DFT results

## Co3AuSb12 (R-3), neutral Sb vacancy (next to 1 Au, 1 Co and 2 Sb), 32-atom cell, from the pure elements
r2SCAN+rVV10 results
remark: doubtful: it includes the strain energy of another functional's geometry
defect formation energy: 1.78 eV

## CuBS2 (P2_1)
r2SCAN results
K_0: 66 GPa

## GaPSSe3 (P1), Te substituting for S, 1 in 6
r2SCAN+D4 results
substitutional energy: 0.95 eV

## Ti2Hf2MoC5 (R-3m), neutral interstitial boron, 40-atom simulation cell, with respect to the elemental phases
HSE06 results
remark: doubtful: it includes the strain energy of another functional's geometry
defect formation energy: 2.32 eV

## (100)-oriented HfMoGe surface (Pnma), 7.0 Å slab
PBEsol results
average DOS within approximately ±0.2 eV of the Fermi level: 0.770 states/eV per atom

## MoOCl3 (molybdenum trichloride oxide) (C2), nitrogen substitutional on oxygen, 1 out of 6
r2SCAN results
remark: doubtful: the result may have an error that comes from the set-up or the analysis
largest on-site spin moment: 0.473 Bohr magnetons

## (010)-oriented Cs2In2As2O surface (C2/m), 8.7 Å slab
HSE06 results
calculated band gap: 1.50 eV

## Nb3V5Pd (Imm2)
r2SCAN results
D_calc: 7.821 g cm⁻³
average distance from each atom to its closest neighbor: 2.630 Å
cell length a: 3.174 Å
cell parameter along the b axis: 9.182 Å
c: 9.323 Å
average nearest-neighbor distance around Nb (CN = 8): 2.734 Å

## Mn2FeAl3 (P4/mmm), Pb substituting for Al (13-fold site), 1 in 12
HISS results
average DOS within approximately ±0.4 eV of the Fermi level: 0.275 states/eV per atom
degree of spin polarisation around E_F: -45.58 %
total spin moment per cell: 31.96 Bohr magnetons
largest on-site spin moment: 3.900 Bohr magnetons

## Tl4CdHgSe4 (P2/m)
HSE06 results
ΔE_mix vs. Pbam Tl2HgSe2 and Pbam Tl2CdSe2: 0.046 meV per atom

## Ir3RhAl12 (Imm2)
LDA results
remark: doubtful: it includes the strain energy of another functional's geometry
ΔE_mix vs. P63/mmc IrAl3 and P63/mmc RhAl3: 1.805 meV per atom

## Y2IrNiAl (Imm2), neutral vacant yttrium site, 30-atom supercell
r2SCAN results
average DOS within approximately ±0.4 eV of the Fermi level: 0.635 states/eV per atom